Simulation summary

amorphous SiO<sub>2</sub> with a surface OH density of 4.1 nm⁻², C atom (in C8H20HfO4; bonded to 3 H and C; C-C 1.52 Å; one of 3 alike) of reacted Hf(OEt)4 (split into C6H15HfO3 (on O) and C2H5O (on Si)), coverage = 0.34/nm2
functional: HSE06 ΔSCF on r2SCAN+rVV10 geometries
remark: its lab check passed, but had no case like this; one small patch, and a learned potential made the glass; the surface is metastable, as it has a lower form; other products may be lower
binding energy E<sub>b</sub> of the carbon 1s level with respect to the vacuum level of the surface without adsorbates (calibrated to one measured line): 289.69 eV

pristine Ru(0001), C atom (bonded to 3 H and Al, and to Ru of the surface; one of 2 alike) of intact adsorbed AlHMe2, coverage = 0.99/nm2
functional: RPBE ΔSCF on r2SCAN+rVV10 geometries
remark: its lab check passed, but had no case like this; at best metastable, as a reacted form is lower
binding energy of the C 1s photoemission line (zero at the Fermi level, calibrated using one measured line): 283.39 eV

bare Ir(111), C atom (in C6H18N3Si; bonded to 3 H and N; C-N 1.45 Å) of reacted SiH(NMe2)3 (split into C6H18N3Si (on Ir) and H (on Ir)), coverage 0.98 per nm²
functional: RPBE ΔSCF on r2SCAN+rVV10 geometries
remark: its lab check passed, but had no case like this; other products may be lower; the hole is probably overscreened in this small cell
binding energy of the C 1s photoemission line (zero at the Fermi level, calibrated using one measured line): 285.69 eV

pristine am-InGaZnO<sub>4</sub> surface, C atom (bonded to O and 2 C, and to O of the surface) of intact adsorbed hexafluoroacetylacetone (enol), coverage = 0.86/nm2
functional: HSE06 ΔSCF on r2SCAN+rVV10 geometries
remark: its lab check passed, but had no case like this; one small patch, and a learned potential made the glass; at best metastable, as a reacted form is lower; a bond of the surface opens
binding energy E<sub>b</sub> of the carbon 1s level with respect to the vacuum level of the surface without adsorbates (calibrated to one measured line): 294.85 eV

Mo(110), with half a layer of O in threefold hollows (2×1), C atom (in C3H7Cl2Si; bonded to 3 H and C) of reacted Si(nPr)Cl3 (split into C3H7Cl2Si (on O) and Cl (on Mo)), coverage 0.89 per nm²
functional: r2SCAN ΔSCF on r2SCAN+rVV10 geometries
remark: its lab check passed, but had no case like this; other products may be lower
binding energy of the C 1s photoemission line (zero at the Fermi level, calibrated using one measured line): 284.52 eV

hydroxylated (-111) surface of monoclinic HfO<sub>2</sub> with 2.3 terminal and 2.3 bridging OH groups per nm², C atom (bonded to 3 H and C) of intact adsorbed EtSH, coverage = 0.76/nm2
functional: PBEsol ΔSCF on r2SCAN+rVV10 geometries
remark: its lab check passed, but had no case like this
binding energy E<sub>b</sub> of the carbon 1s level with respect to the vacuum level of the surface without adsorbates (calibrated to one measured line): 290.12 eV

silicon (100) surface in the 2×1 reconstruction with one fluorine atom bonded to each dimer atom, C atom (in CO; bonded to O, and to 2 Si of the surface) of reacted CO (inserted into a surface Si-Si bond), coverage = 0.85/nm2
functional: HSE06 ΔSCF on r2SCAN+rVV10 geometries
remark: other products may be lower; less sure, as electrons probably drifted into a level that the hole pulls down
binding energy E<sub>b</sub> of the carbon 1s level with respect to the vacuum level of the surface without adsorbates (calibrated to one measured line): 291.94 eV

bare, unpassivated (0001) surface of the α polymorph of Al<sub>2</sub>O<sub>3</sub>, C atom (in C2H3O2; bonded to 3 H and C) of reacted acetic acid (split into C2H3O2 (on Al) and H (on O)), coverage = 0.73/nm2
functional: r2SCAN ΔSCF on r2SCAN+rVV10 geometries
remark: other products may be lower
binding energy E<sub>b</sub> of the carbon 1s level with respect to the vacuum level of the surface without adsorbates (calibrated to one measured line): 290.67 eV